DFT results

| crystal | symmetry | case | functional | result |
|---|---|---|---|---|
| trigonal NbTiCrN$_{3}$ | P3m1 | - | PET-OMat-S (machine-learned potential) | shear modulus (Hill average) 122.6 GPa; Young's modulus (Hill average) 315.2 GPa; elastic constant C11 428.8 GPa; elastic constant C12 160.7 GPa; elastic constant C13 172.6 GPa; elastic constant C33 346.5 GPa |
| EuSrSeTe | R3m | - | MACE-MPA-0 (machine-learned potential) | shear modulus (Hill average) 25.39 GPa; Young's modulus (Hill average) 62.60 GPa; elastic constant C11 69.90 GPa; elastic constant C12 19.95 GPa; elastic constant C13 26.29 GPa; elastic constant C33 66.33 GPa |
| zinc-blende AlP | F-43m | - | DFT-PBE | shear modulus (Hill average) 46.81 GPa; Young's modulus (Hill average) 118.1 GPa; elastic constant C11 125.4 GPa; elastic constant C12 61.31 GPa; elastic constant C44 60.32 GPa |
| rhombohedral zinc metastannate | R$\bar{3}$ | at the lattice parameters of ZnGeO$_{3}$ | DFT-PBE | shear modulus (Hill average) 63.67 GPa; Young's modulus (Hill average) 177.6 GPa; elastic constant C11 411.2 GPa; elastic constant C12 281.9 GPa; elastic constant C13 218.8 GPa |
| Cu2GaN2I | I-4m2 | - | SevenNet-l3i5 (machine-learned potential) | shear modulus (Hill average) 26.30 GPa; Young's modulus (Hill average) 73.27 GPa; elastic constant C11 158.3 GPa; elastic constant C12 126.2 GPa; elastic constant C13 83.06 GPa; elastic constant C33 140.1 GPa |
| trigonal AlInCu$_{2}$O$_{4}$ | P$\bar{3}$m1 | at the lattice parameters of Cu$_{2}$InGaO$_{4}$ | DFT-PBE | shear modulus (Hill average) 42.88 GPa; Young's modulus (Hill average) 114.2 GPa; elastic constant C11 149.4 GPa; elastic constant C12 68.54 GPa; elastic constant C13 76.77 GPa |
| orthorhombic TiCaAsBr | Pmm2 | - | PET-OMat-S (machine-learned potential) | shear modulus (Hill average) 20.52 GPa; Young's modulus (Hill average) 53.22 GPa; Poisson's ratio (Hill average) 0.297; longitudinal speed of sound in a polycrystal 4.114 km/s; transverse speed of sound in a polycrystal 2.212 km/s; elastic Debye temperature 254.8 K |
| trigonal AlGaInAs$_{3}$ | P3m1 | - | SevenNet-0 (machine-learned potential) | shear modulus (Hill average) 22.05 GPa; Young's modulus (Hill average) 58.06 GPa; elastic constant C11 86.27 GPa; elastic constant C12 38.19 GPa; elastic constant C13 32.97 GPa; elastic constant C33 94.57 GPa |